Calculated properties

r²SCAN+rVV10 run on C₂H₆O₂ [No. 19] finished: average electron effective mass = 1.49 m_0